{"compound": "amorphous InGaZnO4 (cooled at 270 K/ps)", "system": "random atom, defect-free", "method": "r2SCAN ΔSCF", "remark": "not checked against measurements; a learned potential made the glass", "core-level O 1s binding-energy shift (relative to its element's mean in the defect-free film, mean over the 8 sites where it's bonded to 2 In and 1 Ga) [eV]": -0.07, "core-level O 1s binding-energy shift (relative to its element's mean in the defect-free film, mean over the 3 sites where it's bonded to 2 In, 1 Ga and 1 Zn) [eV]": 0.21, "core-level O 1s binding-energy shift (relative to its element's mean in the defect-free film, mean over the 3 sites where it's bonded to 2 In and 2 Zn) [eV]": 0.28, "core-level O 1s binding-energy shift (relative to its element's mean in the defect-free film, mean over the 5 sites where it's bonded to 3 In and 1 Zn) [eV]": -0.09, "core-level O 1s binding-energy shift (relative to its element's mean in the defect-free film, mean over the 5 sites where it's bonded to 1 In and 2 Ga) [eV]": 0.42, "core-level O 1s binding-energy shift (relative to its element's mean in the defect-free film, mean over the 6 sites where it's bonded to 1 In, 1 Ga and 1 Zn) [eV]": -0.04}
{"compound": "amorphous SiO2 with 4.1 OH per nm²", "system": "C atom (bonded to 3 H and N; one of 4 alike) of intact adsorbed Hf(NEtMe)4, coverage 0.69 per nm²", "method": "r2SCAN ΔSCF on r2SCAN+rVV10 geometries", "remark": "its lab check passed, but had no case like this; one small patch, and a learned potential made the glass; the surface is metastable, as it has a lower form; at best metastable, as a reacted form is lower", "core-level C 1s binding energy (from the vacuum level of the adsorbate-free surface, calibrated to one measured line) [eV]": 290.85}
{"compound": "reaction RuO(Cp)* → RuO* + (Cp)* on Ru(0001)", "method": "harmonic transition-state theory on r2SCAN+rVV10//rev-vdW-DF2", "remark": "the same calculation in rev-vdW-DF2 missed its lab check on barriers; only an estimate, as no saddle converged", "log10 of the forward rate constant in s⁻¹ (200 °C)": 4.0, "log10 of the forward rate constant in s⁻¹ (300 °C)": 5.5, "log10 of the forward rate constant in s⁻¹ (400 °C)": 6.6, "log10 of the backward rate constant in s⁻¹ (300 °C, per site at unit coverages)": 3.8}
{"compound": "GaN in the flat-layer P6_3/mmc-type hexagonal structure (planarity imposed), 4.17% of cation sites occupied by Sb", "system": "stress-free, Ga46Sb2N48 SQS supercell, one configuration", "method": "DFT (LDA)", "remark": "not checked against measurements", "lattice constant a [Å]": 3.285, "lattice constant c [Å]": 4.818}
{"compound": "hydrogen-terminated Si-face 4H-SiC(0001) surface (one H on each surface Si)", "system": "band of the symmetric Mo-O stretch of O bonded to Mo (one mode per cell) at the reacting site after the step Si-H* + MoO2Cl2 → Si-MoO2Cl* + HCl, 1.0 nm² supercell", "method": "rev-vdW-DF2", "remark": "not checked against measurements; the product may have lower forms", "infrared intensity (per cell, field normal to the surface) [km/mol]": 5.1}
{"compound": "gas-phase reaction NbHF4 → NbF4 + H", "method": "a collision-limit estimate on PBE0-D3(BJ)", "remark": "not checked against measurements", "log10 of an upper bound on the high-pressure rate constant in s⁻¹ (200 °C)": -7.7, "log10 of an upper bound on the high-pressure rate constant in s⁻¹ (300 °C)": -3.4, "log10 of an upper bound on the high-pressure rate constant in s⁻¹ (400 °C)": -0.4}
{"compound": "diamond cubic Si", "space_group": "Fd-3m", "system": "Ge on Si's site next to interstitial H, net spin 1 μB at charge 0 and 0 μB at charge -1, in a metastable form at charge 0", "method": "DFT-r2SCAN", "remark": "one charge is never the lowest (negative U)", "mass-weighted displacement ΔQ between the charge states (0/-1) [amu^½ Å]": 1.67, "largest displacement of an atom between the charge states (0/-1) [Å]": 0.20}
{"compound": "substrate-free HfO2 film with a thickness of 5 cation layers, cut parallel to the (111) plane of the polar Pca21 crystal", "system": "polar axis along c, 1×2 supercell, 1 O²⁻ transferred from the negative to the positive surface per 90 Å²", "method": "one-shot HSE06 on r2SCAN+rVV10 orbitals and geometries", "remark": "this method missed its lab check; the k-mesh can miss a band edge", "ionisation energy (from the bulk band edge, polarization's positive face) [eV]": 8.20, "ionisation energy (from the bulk band edge, polarization's negative face) [eV]": 7.95}